Calculated properties

compound	space group	case	method	remark	surface energy γ [J/m2]
ZrN	No. 194	(10-10) slab, slab thickness = 5.5 Å	DFT (PBE)	doubtful: it includes the strain energy of another functional's geometry	2.13
zinc-blende BeS	F-43m	(110) surface, 10.3 Å film	SCAN	doubtful: it includes the strain energy of another functional's geometry	0.73
Hg2ZnTe3	No. 44	(100) slab, slab thickness = 9.1 Å	MACE-MPA-0 (machine-learned potential)	-	0.11
PtNiAl2	I4/mmm	(100) surface, 8.3 Å film	r2SCAN meta-GGA	-	1.44
Zr2TaC3	No. 164	(10-10) slab, slab thickness = 8.4 Å	r2SCAN meta-GGA	-	3.48
Au2CuSn3	P-3m1	(10-10) surface, 3.7 Å film	vdW-DF-cx	doubtful: it includes the strain energy of another functional's geometry	0.93
TaSiAs	No. 129	(100) slab, slab thickness = 10.4 Å	DFT (PBEsol)	-	2.12
C54 TiSi2	No. 70	(001) slab, slab thickness = 10.6 Å	DFT (PBEsol)	-	2.14